| compound | system | method | remark | quadrupole coupling C_Q of ¹⁷O [MHz] |
|---|---|---|---|---|
| InGaZnO₄ in a low-density amorphous state at 5.24 g/cm³ | O atom (bonded to 1 In, 1 Ga and 2 Zn at 1.91 to 2.17 Å), defect-free quenched configuration #6 | r2SCAN with semicore states | such values missed their lab check; a learned potential made the glass; the sign means little, as η is near 1 | 2.80 |